Calculated properties

[r2SCAN+rVV10] polar orthorhombic Hf0.5Zr0.5O2 (space group Pca2_1) with 3.12% of the cations replaced by Sr and 3.12% by W, stress-free, one quasi-random Hf15Zr15SrWO64 cell, uniform polarization reversal with oxygen crossing the cation planes, through Pbcm (remark: this method missed its lab check; real films switch at far lower fields): Ec,int from the path's maximum slope, forward direction = 16.0 MV/cm, intrinsic coercive field for backward switching, from the steepest slope of the energy path = 17.4 MV/cm
[HSE06 ΔSCF on r2SCAN geometries] non-crystalline In-Ga oxide of metal composition In:Ga = 1:5, Ga atom (with a share of the trapped electrons; neighbours O at 1.89, 1.89 and 1.91 Å; nearest metal In at 2.58 Å; 3.81 Å from the defect) at an O vacancy holding one H (charge -1; as H on metal; the missing O was bonded to 3 Ga; nearest metals Ga at 1.7 Å, Ga at 1.8 Å, Ga at 2.2 Å, In at 3.2 Å and Ga at 3.4 Å) (remark: not checked against measurements; a learned potential made the glass; metals trap two of the electrons, and in HSE06 such forms are almost never as stable as charge +1; without the cell's charged background, about 0.2 eV higher per unit of positive charge): core-electron binding energy shift ΔCEBE of Ga 2p from the Ga mean in the defect-free film = -0.98 eV
[a mean-field microkinetic model on rev-vdW-DF2 (worse than guessing on published processes)] thermal ALD of Ni on an Ni(111) substrate with sequential NiCp(NO), O2 and NH3 exposures in that order, doses: 10 Pa for 2 s then 100 Pa for 10 s then 100 Pa for 10 s, with 5 s purges (remark: this model missed its lab check; may miss an oxide, with no Hubbard U; the model has no sink for the precursor's carbon, so any that stays limits growth; no sign that the precursor is stable; saturation is unsure, as dense layers rebuild the surface; the precursor may go on decomposing, so the real window may end far lower; the film may be impure): atomic layer deposition window, upper temperature (scanned 50–400 °C) = 400 °C
[PBEsol ΔSCF on r2SCAN geometries] CuAu-type In0.5Ga0.5As, complex of a Ga vacancy defect and S replacing As (v_Ga–S_As), In and Ga in alternate (001) planes (the real alloy is mostly random), charge -2, atom: Ga with 1 S at 2.35 Å and 3 As at 2.46 to 2.48 Å, 2.4 Å from the defect (remark: such values missed their lab check, which had only other elements; one k-point can split like atoms by about 0.3 eV): Ga 2p core-electron binding energy shift (ΔCEBE) relative to the pristine lattice = -0.18 eV
[rev-vdW-DF2] Mg substituted for one Ta atom 0.9 Å beneath the N-terminated (10-11) surface of ε-TaN: Δz of Mg from the topmost clean-surface atoms (positive outward) = -0.73 angstrom, Mg displacement from the ideal lattice site = 0.17 angstrom, d_min(Mg–N) = 2.11 angstrom, d_min(Mg–Ta) = 3.01 angstrom, QTAIM charge of Mg = 1.59 e, maximal displacement magnitude among host atoms = 0.24 angstrom
[PBEsol] 2-atom Mg nanocluster on the Si(100)-(2×1) surface whose dimer atoms are each terminated by one H, lowest form found, unreacted with the surface (remark: the same calculation in r2SCAN+rVV10 missed its lab check; the intact adatom is only metastable): cluster binding energy per atom vs. separated adatoms on the surface (positive = bound) = 0.17 eV, energy required to detach a single atom from the cluster onto the bare surface as an isolated adatom = 0.33 eV
[TASK on r2SCAN geometries] Hf-doped InGaZnO4 (R3m, 4% of In sites, 4.9×10²⁰ cm⁻³), crystal with Ga and Zn in separate layers, periodic array of neutral dopants, at the undoped r2SCAN lattice, site symmetry 3m, no spin-orbit coupling (remark: not checked against measurements; another form is close in energy, and other methods may prefer it): mean energy of the Hf d level in the conduction band relative to the VBM = 5.74 eV, lower edge of the Hf d level in the conduction band relative to the VBM = 5.49 eV, highest energy of the Hf d manifold in the CB relative to the VB edge = 6.21 eV, Hf d-level occupancy (level in the CB) = 0.0 %, Hf character of the Hf d level in the conduction band = 36 %
[harmonic transition-state theory on RPBE//rev-vdW-DF2] the reaction HCN* → CH* + N* on Si-terminated NbSi2(10-12) precovered with 3.9 Si per nm², 1.53 nm² cell (remark: the search may have missed a lower arrangement of the layer): log10 kf(200 °C) in s⁻¹ = 2.6, log10 kf(300 °C) in s⁻¹ = 4.5, log10 kf(400 °C) in s⁻¹ = 5.9, log10 of the fraction of gas-phase collisions with the surface that lead to reaction at 300 °C = -7.6
[PBEsol] Mn_5 cluster on a 1T-HfS2 monolayer, lowest form found, unreacted with the surface (remark: the same calculation in r2SCAN+rVV10 missed its lab check): cluster binding energy per atom vs. separated adatoms on the surface (positive = bound) = -0.32 eV, energy required to detach a single atom from the cluster onto the bare surface as an isolated adatom = 0.03 eV, per-atom atomisation energy of the adsorbed cluster into gas-phase atoms, leaving the clean slab = 3.08 eV, splitting energy into 3-atom + 2-atom adsorbed clusters = -0.10 eV
[r2SCAN ΔSCF on r2SCAN+rVV10 geometries] fluorinated monoclinic HfO2(001) surface with 7.6 bridging F atoms per nm², surface Hf atom (bonded to 4 O and 2 F, and to F of the adsorbate; 1.5 Å below the adsorbate-free surface's top heavy atom) beside reacted NF3 (split into NO (with O from the slab, with no bond to the surface) and 3 × F (on Hf)), coverage 0.95 per nm² (remark: its lab check passed, but had no case like this; one of several forms of this termination; the surface is metastable, as it has a lower form; other products may be lower; less sure for a transition metal in a compound): Hf 4f7/2 CLS relative to the substrate component = 1.00 eV, initial-state term of ΔEB(Hf 4f7/2) relative to the substrate line = 0.71 eV, final-state (screening) contribution to the Hf 4f7/2 binding energy shift from the substrate line = 0.29 eV
[r2SCAN] amorphous In-Ga-Zn oxide (In:Ga:Zn = 1:3:6), Ga atom (bonded to 4 O; 3.79 Å from the defect) at an O vacancy (charge +2; the missing O was bonded to 2 Ga and 1 Zn; nearest metals Ga at 1.8 Å, Zn at 1.9 Å, Ga at 2.7 Å, In at 3.1 Å and Zn at 3.1 Å) (remark: such values missed their lab check; a learned potential made the glass): ⁷¹Ga quadrupolar coupling constant C_Q = -15.7 MHz, asymmetry parameter η of the electric field gradient tensor = 0.79
[HSE06] HfO2/SiO2 (IL)/Si(001), Hf atom (bonded to 6 O at 1.98 to 2.44 Å; 2.5 Å from the defect's centre; 1.3 Å into the amorphous HfO2 from the SiO2/HfO2 interface nearest the channel's upper face) at an O vacancy (charge 0; 0.1 Å into the amorphous HfO2 from the SiO2/HfO2 interface nearest the channel's upper face) in a stack (remark: one small model of the interface; includes a wider rearrangement of the stack; atoms move off their sites): q_IAO(Hf) in the ground state = 1.59 e
[ωB97X-D3(BJ)] the gas-phase oxidative addition Mo(CH2CHCH2)Cp(CO) + CH4 → MoH(CH2CHCH2)(CH3)Cp(CO): Δ‡S at 298 K and 1 bar (singlet PES, referenced to separated reactants) = -151.0 J/(mol K), ZPE contribution to ΔH‡ relative to the separated reactants on the singlet surface = 0.5 kJ/mol
[r2SCAN+rVV10] rearranged bare monoclinic ZrO2(001) after adsorption of 8.4 HBr/nm², 1.07 nm² cell (remark: a rebuilt layer, which a real surface needn't reach): avg. Bader partial charge, added H on 1 O = 0.62 e, d_H-O (avg.), added H bound to 1 O = 0.981 angstrom
[PBEsol on rescaled r2SCAN geometries] ZrN (Fm-3m, No. 225), bound He–vacancy pair, with the vacancy on the N site,, He next to 3 Zr and 3 N (remark: not checked against measurements): vacancy trapping energy of interstitial helium neglecting zero-point energy (positive when trapping is favorable) = 0.91 eV, energy released when the vacancy captures an interstitial He atom (positive if exothermic, with r²SCAN zero-point correction) = 0.94 eV
[PBEsol] α-cristobalite SiO2(101) surface with 4.9 single silanol groups per nm², band of the Si-O stretch of OH bonded to Si (mixed with the motion of the slab's own bonds; the higher in wavenumber of 2 such; one mode per cell) at the reacting site before the step O-MoCl4* + H2O → O-MoCl3(OH)* + HCl (earlier: MoCl5 binds at O-H and loses Cl as HCl), 1.6 nm² cell: average length of the bonds undergoing the stretching vibration = 1.632 angstrom
[PBEsol] one adsorbed hafnium atom at a step with a triangular microfacet (B type) on the (111) surface of silver (remark: the same calculation in r2SCAN+rVV10 missed its lab check on metal adatoms; the adatom is metastable, as it's lower once it enters or rearranges the surface): Ead at the lower side of the step edge (isolated-atom reference, negative = stable) = -5.035 eV
[PBEsol (partly with r2SCAN force constants) + T-matrix and Boltzmann transport] wurtzite ZnO, Co replacing Zn (Co_Zn), neutral, 3 unpaired electrons, 1e20 defects/cm³ (remark: the same calculation in r2SCAN missed its lab check; leaves out scattering by the defect's spin or reorientation; the change in the bonds probably reaches beyond the atoms calculated; sensitive to a small gap between the defect's levels): κL (⊥ c, 300 K) = 43.6 W/m·K, κph(300 K) along c = 47.7 W/m·K
[binary-encounter-Bethe (BEB) theory on G0W0 levels//ωB97X-D3(BJ)] gaseous AlH2(OMe), name: dihydrido(methoxo)aluminium (remark: not checked against measurements): total electron-impact ionization cross section at 12 eV = 0.186 Å², total electron-impact ionization cross section at 15 eV = 1.11 Å², total electron-impact ionization cross section at 20 eV = 3.11 Å², total electron-impact ionization cross section at 30 eV = 5.89 Å², total electron-impact ionization cross section at 50 eV = 8.06 Å², total electron-impact ionization cross section at 70 eV = 8.49 Å²
[r2SCAN] Ru (P6_3/mmc, No. 194), Si on one Ru site paired with Cl displaced from the center of a second, vacant Ru site, 96-site supercell, 3.61 Å apart, on lattice sites 3.79 Å apart, sharing 2 host neighbours, Cl beside 3 Ru: relaxation volume change ΔV_rel on pairing = -0.1 Å^3, largest shift in position of any host atom = 0.10 angstrom, partial charge on silicon from Bader analysis = 0.32 e, shortest silicon-ruthenium distance = 2.63 angstrom, displacement of Si from the ideal lattice site = 0.03 angstrom, partial charge on chlorine from Bader analysis = -0.47 e
[HSEsol] beta-Ga2O3 (C2/m, No. 12), complex of Zn replacing Ga and Cl replacing O (Zn_Ga–Cl_O), in its lowest form at each charge (remark: not checked against measurements): lowest principal value of the force dipole tensor at defect charge q = +2, Fermi level at the top of the valence band (positive when it dilates the crystal) = 6.3 eV, elastic dipole tensor, middle principal component, q = +2, EF at VBM, positive if the defect expands the lattice = 18.2 eV, elastic dipole tensor, max. principal value (q = +2, EF at VBM, > 0 for expansion) = 20.2 eV
[r2SCAN] polar orthorhombic ZrO2 (space group Pca2_1) with 6.25% of the cations replaced by Sr and 12.5% by Ta, stress-free, one quasi-random Zr26Ta4Sr2O64 cell, uniform polarization reversal through the tetragonal structure (remark: not checked against measurements; probably an upper bound; the tetragonal structure is distorted): polarisation switching barrier = 33.1 meV per formula unit
[LAK on r2SCAN+rVV10 geometries] γ-InSe (R3m) doped with N on 2% of the Se sites (3.4×10²⁰ cm⁻³), bulk layered crystal, periodic array of neutral dopants, site beside 3 In (in its layer's lower half, along z), at the undoped r2SCAN+rVV10 lattice, site symmetry 3m, no spin-orbit coupling (remark: not checked against measurements; another form is close in energy, and other methods may prefer it; its carriers are neither clearly free nor bound): CBM energy of the doped crystal relative to the pristine CBM, after alignment at the host cores = -0.047 eV, retained spectral weight at the conduction band minimum (CBM) = 98 %, N contribution to the conduction band minimum = 0.9 %, CB edge exchange splitting (minority spin minus majority spin) = 0.019 eV
[r2SCAN ΔSCF on r2SCAN+rVV10 geometries] clean Pt(111), Pt atom (in C9H15Pt; bonded to 8 C) of the adsorbed product of the step Pt(MeCp)Me3 → C9H15Pt* + H* (Pt(MeCp)Me3 dissociates at a C-H bond of the ring's methyl), coverage 0.94 per nm² (remark: not checked against measurements; the program warned about the relaxation's electronic state; the product may have lower forms; a charge-transfer final state, so the main line may lie higher; less sure for a transition metal in a compound): core-level Pt 4f7/2 binding-energy shift (relative to Pt bonded to 8 C in gaseous Pt(MeCp)Me3, after adding the adsorbate-free surface's work function) = -0.13 eV, final-state (screening) part of the Pt 4f7/2 shift (relative to Pt bonded to 8 C in gaseous Pt(MeCp)Me3, after adding the adsorbate-free surface's work function) = -2.47 eV
[TASK] N on O's site near the interface of amorphous SiO2 on amorphous InGaZnO4, 3.0 Å into the amorphous InGaZnO4 from interface 1, at a site bonded to 1 Ga + 1 In + 2 Zn (remark: one site in one model; a metastable level in HSE06; the glass itself may hold the carrier; includes a wider rearrangement of the stack; not converged with the cell's size; an unsure charge correction; the same calculation in HSE06 missed its lab check): defect level (+5/+4) above EV of a-InGaZnO4 = 2.46 eV
[HSE06 on r2SCAN geometries] amorphous In-Ga-Zn oxide (In:Ga:Zn = 3:1:2), In atom (bonded to 5 O; 2.68 Å from the defect) at an O vacancy with one H 4.4 Å away (charge -1; as H on metal; the missing O was bonded to 3 In; the metals nearest to the vacant site are In at 1.5 Å, In at 2.2 Å, Ga at 2.5 Å, In at 2.7 Å and In at 3.5 Å) (remark: such values missed their lab check, which had only other elements; a learned potential made the glass; it may ionize in a larger cell; metals trap two of the electrons, and in HSE06 such forms are almost never as stable as charge +1; includes a lasting rearrangement of the glass): ¹¹⁵In NQCC (C_Q) = -233 MHz
[HSE06 on r2SCAN+rVV10 geometries] Sr/Nb-codoped ZrO2 in the antipolar Pbca phase, 3.12 cation% Sr and 6.25 cation% Nb, stress-free, one quasi-random Zr29Nb2SrO64 cell (remark: not checked against measurements): computed band-gap energy (counting any defect levels) = 4.62 eV
[LDA] perovskite SrTiO3 with 1 Mg for Ti and 2 La for Sr in 8 formula units, lowest arrangement found, stress-free, space group P1, pseudocubic axes a ≤ b ≤ c (remark: the same calculation in r2SCAN+rVV10 missed its lab check; functionals disagree on how polar it is; the cell is polar, so this may be a frozen ferroelectric's response; omits the quantum motion that keeps real SrTiO3 non-polar): b-axis soft-mode contribution normalized to the b-axis ionic dielectric constant = 0.13
[HSE06 on r2SCAN+rVV10 geometries] wurtzite AlN with As on 2.08% of the anion sites, stress-free, Al48N47As cell, lowest unconstrained path found for polarization reversal in 48 formula units (remark: not checked against measurements): polarisation switching barrier = 85.8 meV per formula unit
[LAK] H interstitial in a stack of amorphous Al2O3 between two TiN(001) electrodes with 5.2 more O per nm², 3.2 Å inside the electrode from interface 1, 8.6×10¹³ per cm² (remark: one site in one model; not checked against measurements): ΔEf at the gate-electrode Fermi level, H2 molecules as reference = 2.40 eV
[r2SCAN] non-crystalline Ga-Zn oxide of metal composition Ga:Zn = 2:1, Zn atom (bonded to 4 O; 2.42 Å from the defect) at interstitial H (charge +1; as a hydroxyl; nearest metals Zn at 2.4 Å, Ga at 2.5 Å, Ga at 2.8 Å, Ga at 2.8 Å and Ga at 2.9 Å) (remark: not checked against measurements; a learned potential made the glass; includes a lasting rearrangement of the glass; without the cell's charged background, about 0.2 eV higher per unit of positive charge; with the core hole its sign may differ): initial-state Zn 1s core-level shift (CLS) from the mean Zn binding energy in the defect-free film = 0.06 eV, initial-state Zn 1s core-level binding energy shift relative to the same atom in the defect-free structure = 0.21 eV
[r2SCAN] Al diffusion along the Mo(110)/β-Si3N4(0001) coincidence interface, matched at 15:2 surface cells, rotated by 19.5°, Si3N4 strained by 3.6% and 1.5% (remark: this method missed its lab check; an idealized interface): diffusion barrier of the Al_MoV_Mo pair along [-111] = 2.77 eV, diffusion barrier of the Al_MoV_Mo pair along [1-12] = 2.77 eV, Em(Al_i) along [-111], interstitial or interstitialcy = 3.06 eV, Em(Al_i) along [1-12], interstitial or interstitialcy = 2.76 eV